Calculated properties

## wurtzite-phase Ga₀.₆₇Sc₀.₃₃N (0001) layer between two grounded C-terminated TaC (111) contacts, single-domain film of 8 cation layers, zigzag-chain ordering of the minority cation, abrupt interfaces, rocksalt TaC coherently strained to the film
PBEsol on r2SCAN+rVV10 geometries results
remark: the same calculation in r2SCAN+rVV10 missed its lab check; includes any change in the interface's bonding
change in the electron barrier on polarization switching (pointing away from the electrode minus toward it): -0.29 eV

## CH₃CH₂I* dissociation to CH₃CHI* + H* on I/Mo(110) with 5.3 I atoms/nm², A = 1.12 nm²
rev-vdW-DF2 results
remark: this method missed its lab check on clean surfaces' barriers; the layer rearranges into a higher form than its reference, and a lower one may exist; the barrier may be too high, as the path starts above the reactants' lowest state
reverse activation barrier from the separately adsorbed products: 0.71 eV

## sapphire (aluminium oxide), Re at the Al position, ground-state configuration in each charge state
r2SCAN results
remark: the supercell may bias an open shell's anisotropy; not checked against measurements
slope of the formation energy with tensile biaxial strain in the (001) plane (charge 0): -222 meV/%
slope of the formation energy with tensile strain under uniaxial stress along [100] (charge 0, minimum over orientations): -86 meV/%
slope of the formation energy with tensile strain under uniaxial stress along [100] (charge 0, maximum over orientations): -68 meV/%

## HfZrO₄ (hafnium zirconate) [Pc, no. 7], Si at the Hf position, total spin moment of 1 μB in the -1 charge state and 0 μB in the -2 charge state
DD-r2SCAN results
remark: a lower electronic state was found; such barriers missed their lab check, and real ones can be far lower
classical capture barrier from the configuration-coordinate curves (electron capture at charge -1): 0.02 eV
Marcus capture barrier (electron capture at charge -1): 0.04 eV